Task: estimate the B2GP-PLYP-D3(BJ)//ωB97X-D3(BJ) result for gaseous In(C5Me5) (name: (pentamethylcyclopentadienyl)indium) (remark: not checked against measurements).
Answer: vertical ionization energy 7.40 eV and adiabatic ionization energy 6.87 eV

Q: What does DFT-r2SCAN give for SnO₂ (P42/mnm) doped on the Sn site at an atomic ratio W/(W+Sn) of 4.17% (1.1×10²¹ cm⁻³) (periodic neutral impurities, r2SCAN lattice of the undoped host, spin-orbit coupling neglected) (remark: not checked against measurements; dopant states pin the Fermi level, so the carrier count is an estimate)?
A: The magnetic moment per dopant is 1.25 μB, the magnetic moment on W is 0.95 μB and the magnetic moment on W's neighbors is -0.04 μB.

Q: What does PBE0-D3(BJ) give for gaseous Ir(guan)3 (guan: N,N'-diisopropyl-2-dimethylamidoguanidinato)?
A: The shortest Ir-N distance (centre to ligand) is 2.072 Å, the longest Ir-N distance (centre to ligand) is 2.106 Å, the intrinsic atomic orbital charge on the central Ir is 0.97 e and the Bader charge on the central Ir is 1.26 e.

Task: estimate the transition-state theory on HSE06-D3(BJ)//r2SCAN+rVV10 result for the reaction [C2H3O2]* + MoCl5 → Cl* + [C2H3O2]MoCl4* at a full inhibitor layer of acetic acid (bound by AcOH + OH* → C2H3O2* + H2O; 4.1 per nm²), less one molecule per cell, on a-TiO₂ slab with 4.1 surface OH per nm² (1.46 nm² slab cell, gas phase at 10 Pa) (remark: not checked against measurements; an unconfirmed saddle; one patch of a glass that a learned potential made; other bonds change too; the product can fall back, so it assumes a further step that takes 1 s; with estimated vibrations).
Answer: log10 of the net rate per site in s⁻¹, ignoring competing reactions (250 °C) -7.9, log10 of the net rate per site in s⁻¹, ignoring competing reactions (400 °C) -9.3 and log10 of the net rate per site in s⁻¹, ignoring competing reactions (550 °C) -10.1

Task: estimate the DFT-HSE06 result for an oxygen divacancy (v_O–v_O) in monoclinic HfO₂ (P2₁/c) (charge -1, spin 1/2, on the O site with 4 Hf at a mean 2.20 Å and the O site with 4 Hf at a mean 2.20 Å, about Ci symmetry, nucleus: Hf with 7 O at 2.04 to 2.24 Å, 4.05 Å from the atom with the most spin, mean of 2 alike).
Answer: net spin on the atom (in its Voronoi cell) 0.002 electrons and net d spin on the atom (in its PAW sphere) 0.001 electrons

Task: estimate the r2SCAN+rVV10//rev-vdW-DF2 result for SiH₂CH₃(a) → SiHCH₃(a) + H(a) on the Si-terminated (111) face of NiSi₂ (remark: not checked against measurements).
Answer: reaction energy (each species adsorbed separately) -0.02 eV

Task: estimate the HSE06 ΔSCF on r2SCAN+rVV10 geometries result for an N atom (bonded to 3 C and Ni; one of 2 alike) of gaseous bis(1-dimethylamino-2-methyl-2-propoxo)nickel (Ni(dmamp)2) (isolated molecule) (remark: its lab check passed, but lacked some of these elements).
Answer: core-level N 1s binding energy (from the vacuum level, calibrated to one measured line) 405.47 eV and core-level N 1s binding-energy shift (relative to N bonded to 3 H in gaseous NH3) -0.05 eV

Task: estimate the LAK ΔSCF on r2SCAN geometries result for a Zn atom (neighbours O at 1.94, 1.94, 2.00 and 2.09 Å; nearest metal Zn at 2.79 Å) in amorphous InGaZnO_x (In/Ga/Zn molar ratio 1/3/6) (defect-free quenched configuration #3) (remark: not checked against measurements; a learned potential made the glass).
Answer: core-level Zn 2p binding-energy shift (relative to its element's mean in the defect-free film) 0.01 eV

Q: What does r2SCAN+rVV10//rev-vdW-DF2 give for the reaction Al(CH3CH(CH2)CH3)(Cp)* → Al(CH3CH(CH2)CH3)* + (Cp)* on Al-terminated Al3Ti(110) (remark: this method puts whole depositions too far uphill)?
A: The reaction energy (each species adsorbed separately) is -0.04 eV.

Task: estimate the r2SCAN+rVV10//rev-vdW-DF2 result for the fragmentation of adsorbed Al(CH₃)Cl into AlCl and CH₃ adspecies on Al-terminated Al₃Ta(110) (remark: this method puts whole depositions too far uphill).
Answer: reaction energy (each species adsorbed separately) 0.83 eV

Task: estimate the r2SCAN+rVV10//rev-vdW-DF2 result for CH2NCC adsorbed on Ni/Si-terminated NiSi(111) (remark: the same calculation in rev-vdW-DF2 missed its lab check).
Answer: formation energy (against CH4(g), NH3(g) and H2(g)) 4.82 eV

Q: What does RPBE give for the Σ57 (445)[1-10] symmetric tilt grain boundary in CsCl-type RuAl (remark: not checked against measurements)?
A: The grain boundary energy is 1.457 J/m².

Task: estimate the DFT-PBEsol result for perovskite SrHfO₃ with 1 Hf replaced by Mg and 2 Sr by La in a supercell of 8 formula units (lowest-energy configuration found, zero stress, space group P1, pseudocubic axes a ≤ b ≤ c, single-domain response at 0 K and constant strain) (remark: the same calculation in r2SCAN+rVV10 missed its lab check).
Answer: lowest principal static permittivity 27.3, middle principal static permittivity 27.5 and highest principal static permittivity 30.8

Task: estimate the r2SCAN+rVV10 result for P42/nmc tetragonal Hf₀.₅Zr₀.₅O₂, Y on 6.25% of cation sites, compensating O vacancies on 1.56% of O sites (in-plane cell vectors of the polar phase's (001) plane scaled by +1% biaxial strain, own orientation of lowest energy, one special quasi-random Hf₁₅Zr₁₅Y₂O₆₃ cell) (remark: the tetragonal cell is distorted, and is tetragonal only on average).
Answer: mean Bader charge of Y 2.26 e, mean Bader charge of Hf 2.73 e, mean Bader charge of Zr 2.69 e and mean Bader charge of O -1.36 e

Q: What does DFT-r2SCAN give for an O atom (bonded to 4 In; 3.58 Å from the defect) at an O vacancy (charge 0; the missing O was bonded to 4 In; nearest metals In at 1.7 Å, In at 2.3 Å, In at 2.6 Å, In at 2.7 Å and Ga at 3.4 Å) in amorphous InGaZnO_x (In/Ga/Zn molar ratio 10/1/1) (remark: not checked against measurements; a learned potential made the glass; it may ionize in a larger cell; with the core hole its sign may differ)?
A: The initial-state O 1s binding-energy shift (relative to its element's mean in the defect-free film) is -0.25 eV and the initial-state O 1s binding-energy shift (relative to the same atom without the defect) is -0.01 eV.

Q: What does RPBE//PBE0-D3(BJ) give for the gas-phase reaction CH2CNH → CH2CN + H?
A: The reaction enthalpy at 298 K is 283.4 kJ/mol.

Task: estimate the CCSD(T)//ωB97X-D3(BJ) result for the gas-phase oxidative addition of H₂ to RhCl₃ to form RhH₂Cl₃ (remark: the same calculation in ωB97M-V missed its lab check on transition metals' reaction enthalpies; a ground state's spin is unsure; a species has a lower, rearranged form; the bond is only partly broken in the product).
Answer: reaction enthalpy at 298 K -13.4 kJ/mol

Task: estimate the PBEsol ΔSCF on r2SCAN+rVV10 geometries result for an O atom (in C5H7O2; bonded to C, and to Mg of the surface; accepting an H bond from O; one of 2 alike) of reacted acetylacetone (enol) (split into C5H7O2 (on Mg) and H (on O)) on bare, unpassivated (100) MgO (coverage = 0.71/nm2) (remark: other products may be lower).
Answer: core-level O 1s binding energy (from the vacuum level of the adsorbate-free surface, calibrated to one measured line) 535.57 eV and core-level O 1s binding-energy shift (relative to the substrate's own line) 1.53 eV

Task: estimate the PBEsol ΔSCF on r2SCAN+rVV10 geometries result for an O atom (bonded to C and Si of the surface) of reacted atomic O (turned into CH3O (with CH3 from the slab, on Si)) on α-cristobalite SiO₂(101) surface with 4.9 Si-CH₃ groups per nm² (coverage = 0.61/nm2) (remark: its lab check passed, but had no case like this; other products may be lower).
Answer: core-level O 1s binding energy (from the vacuum level of the adsorbate-free surface, calibrated to one measured line) 537.34 eV and core-level O 1s binding-energy shift (relative to the substrate's own line) 0.54 eV

Task: estimate the LAK + Boltzmann transport with a constant mean free path result for Zr₅Sb₄ (P6₃/mcm) (cell and coordinates from the r²SCAN meta-GGA) (remark: not checked against measurements).
Answer: transverse orbital magnetoresistance Δρ/ρ (averaged over three axes, with field times mean free path at 100 T nm) 4.2 %, transverse orbital magnetoresistance Δρ/ρ (averaged over three axes, with field times mean free path at 1000 T nm) 68 %, longitudinal orbital magnetoresistance Δρ/ρ (averaged over three axes, with field times mean free path at 100 T nm) 2.2 % and longitudinal orbital magnetoresistance Δρ/ρ (averaged over three axes, with field times mean free path at 1000 T nm) 28 %

Task: estimate the HSE06 on r2SCAN geometries result for an O atom (bonded to 2 In and 1 Ga; 3.13 Å from the defect) at interstitial H (charge -1; as a hydroxyl; nearest metals Zn at 2.4 Å, Zn at 2.5 Å, In at 2.8 Å, In at 2.9 Å and In at 2.9 Å) in amorphous In-Ga-Zn oxide (In:Ga:Zn = 2:2:1) (remark: such values missed their lab check; a learned potential made the glass; metals trap two of the electrons, and in HSE06 such forms are almost never as stable as charge +1; includes a lasting rearrangement of the glass).
Answer: quadrupole coupling C_Q of ¹⁷O 4.16 MHz

Task: estimate the transition-state theory on r2SCAN+rVV10 result for the reaction Si-O + HF → Si-F + H-O of one molecule with one Si-O bond in amorphous Si2N2O (at one 1.64 Å bond picked as typical, with the attacked Si bonded to 1 O and 3 N, and the leaving O to 2 Si at an angle of 122° to the bond) (remark: not checked against measurements; a learned potential made the glass; other bonds change too; may be several orders of magnitude too high; the highest of 2 saddles; the attacked bond doesn't fully break; a higher saddle may lie on the way; no tunnelling or back reaction).
Answer: log10 of the rate constant in s⁻¹ (once the molecule is beside the bond, 25 °C) -14.2 and log10 of the rate per bond in s⁻¹ (in equilibrium with the gas at 1 bar, 25 °C) -21.3

Task: estimate the ωB97M-V//ωB97X-D3(BJ) result for the gas-phase dissociation GaMe2F⁺ → GaMe2 + F⁺ (remark: not checked against measurements).
Answer: dissociation energy at 0 K 13.65 eV

Q: What does r2SCAN-D4//PBE0-D3(BJ) give for the gas-phase reaction TiCl4(NH2Me) → TiCl4 + MeNH2 (remark: not checked against measurements)?
A: The bond dissociation enthalpy at 298 K is 77.5 kJ/mol.

Q: What does PBEsol ΔSCF on HSE06 geometries give for an In atom (bonded to 3 O at 2.11 to 2.24 Å and 1 Zn at 2.76 Å; 1.6 Å from the defect's centre; 1.4 Å into the amorphous InGa3Zn2O8 from the interface) at an O vacancy (charge 0; 2.5 Å into the amorphous InGa3Zn2O8 from the interface) in a stack of amorphous HfO₂ film on amorphous InGa₃Zn₂O₈ (remark: atoms' shifts narrowly missed their lab check; one small model of the interface)?
A: The core-level In 3d binding-energy shift (relative to the same atom without the defect) is 0.16 eV, the initial-state part of the In 3d shift (relative to the same atom without the defect) is 0.65 eV and the final-state (screening) part of the In 3d shift (relative to the same atom without the defect) is -0.49 eV.

Q: What does RPBE give for the dangling orbital on indium coordinated by two P and one O in the vicinity of the interface that Al₂O₃ forms with the In-terminated (001) surface of InP (0.4 Å into the InP from interface 2, the lower cation-terminated (001) face of InP against Al2O3, total charge 0, reaction: among the atoms of In• + HF, a step that breaks In-O, In-O, Al-O and O-H and forms In-O, In-O, In-O and O-H) (remark: one path at one site in one model; a more direct path may be much lower; not checked against measurements)?
A: The energy of the transition state relative to the neutral dangling bond alone and HF in the gas is 0.97 eV.

Task: estimate the HISS result for interstitial H near the interface of amorphous SiO2 on amorphous InGaZnO4 (6.0 Å into the amorphous SiO2 from interface 2, bonded to 1 O at charge +1, bonded to 1 Si at charge -1) (remark: one site in one model; its depth differs with its charge; the same calculation in HSE06 missed its lab check).
Answer: effective correlation energy U (charge 0) -3.01 eV

Q: What does DFT-HSE06 give for Nb₃Si (I4̄) (cell and coordinates from the r²SCAN meta-GGA)?
A: The mean Fermi velocity is 2.09 ×10⁵ m/s.

Task: estimate the HSE06-D3(BJ) on r2SCAN+rVV10 geometries result for an antiparallel bilayer of MoSe2 in AbA CbC stacking (sites lettered from the bottom, anions in capitals) (remark: not checked against measurements; sensitive to the layer spacing, which this method didn't relax).
Answer: energy relative to AbA BaB stacking 30.76 meV per unit cell

Q: What does DFT-PBEsol give for dual cation-doped m-ZrO₂ (P21/c) with Y on 3.12% and Sc on 3.12% of cation sites and charge-compensating vacancies on 1.56% of O sites (unstressed, disorder represented by a single Zr₃₀YScO₆₃ quasirandom cell) (remark: not checked against measurements)?
A: The shortest edge of the pseudocubic cell is 5.143 Å, the middle edge of the pseudocubic cell is 5.214 Å and the longest edge of the pseudocubic cell is 5.297 Å.

Task: estimate the DFT-r2SCAN result for (Ca, Zr)-codoped w-GaN with Ca on 16.7% and Zr on 16.7% of cation sites (0 GPa, one Ga₃₂Ca₈Zr₈N₄₈ quasirandom supercell, spatially uniform +P to −P switching through P6_3/mmc) (remark: not checked against measurements).
Answer: switching barrier 245.9 meV per formula unit, energy of the reversed state relative to the start, with the dopants left in place -2.5 meV per formula unit and spontaneous polarization (half the charge switched along c) 112.9 μC/cm²

Q: What does DFT (LDA) give for a (001) superlattice of rock-salt SrO and BaO (2 and 2 cation planes in turn, stress-free, space group P4/nmm, pseudocubic axes a ≤ b) (remark: not checked against measurements)?
A: The lattice constant a is 5.261 Å, the lattice constant b is 5.261 Å, the lattice constant c is 5.283 Å and the volume per formula unit is 36.55 Å³.